First-principles data

At the rev-vdW-DF2 level, HfPbS3Te (P3m1) (on the lattice of HfSnS3Te) shows a density of states within about 0.2 eV of the Fermi energy of 0.482 states/eV per atom.
At the WC level, RhNb₃ (Pm3̄n) (+1.5% biaxial strain in the (001) plane, other dimensions held) shows a density of states within about 0.2 eV of the Fermi energy of 0.791 states/eV per atom.
According to HSE06, TaMoN (P4/nmm) has a density of states within about 0.2 eV of the Fermi energy of 0.216 states/eV per atom.
At the MS-PBEl level, PtIrMoTa (Pmmm) shows a density of states within about 0.2 eV of the Fermi energy of 0.464 states/eV per atom and a Fermi velocity averaged over the Fermi surface of 6.660 10⁵ m/s.
At the BEEF-vdW level, BaTaN2 (R-3m) shows a density of states within about 0.2 eV of the Fermi energy of 0.385 states/eV per atom and a Fermi velocity averaged over the Fermi surface of 5.520 10⁵ m/s.
According to r²SCAN, InSnAu₂Sb (P3m1) has a density of states within about 0.2 eV of the Fermi energy of 0.434 states/eV per atom, a direction-averaged ω_p of 7.549 eV, an intraband plasma energy for polarisation parallel to the basal plane of 7.515 eV, an unscreened plasma frequency along c of 7.616 eV, a product of resistivity and electron mean free path, averaged over directions of 10.00 10⁻¹⁶ Ω m² and a (ρλ)_ab of 10.24 10⁻¹⁶ Ω m².
At the r²SCAN+D3(BJ) level, BaAu2ZnGa (I-4m2) shows a density of states within about 0.2 eV of the Fermi energy of 0.463 states/eV per atom.
At the r²SCAN+SOC level, CoTi₅ (P4/mmm) shows a density of states within about 0.2 eV of the Fermi energy of 1.116 states/eV per atom, a highest spin moment of any atom of 1.188 μB and a max. abs. orbital moment on a single atom of 0.036 μB.
According to LDA, PtRu (P4/nmm) has a density of states within about 0.2 eV of the Fermi energy of 0.838 states/eV per atom and a Fermi velocity averaged over the Fermi surface of 5.475 10⁵ m/s.
According to HSE06, Cd4SnTe5 (Immm) (on the lattice of Pb4SnTe5) has a density of states within about 0.2 eV of the Fermi energy of 0.156 states/eV per atom.
According to MS2, NiPdSb (F4̄3m) (on the lattice of AuNiSb) has a density of states within about 0.2 eV of the Fermi energy of 0.675 states/eV per atom, a Fermi velocity averaged over the Fermi surface of 6.467 10⁵ m/s and a highest spin moment of any atom of 0.000 μB.
At the r²SCAN level, SnNiIn (P4/nmm) shows a density of states within about 0.2 eV of the Fermi energy of 0.345 states/eV per atom, a direction-averaged ω_p of 5.441 eV, an intraband plasma energy for polarisation parallel to the basal plane of 5.921 eV, an unscreened plasma frequency along c of 4.323 eV, a product of resistivity and electron mean free path, averaged over directions of 14.06 10⁻¹⁶ Ω m² and a (ρλ)_ab of 12.14 10⁻¹⁶ Ω m².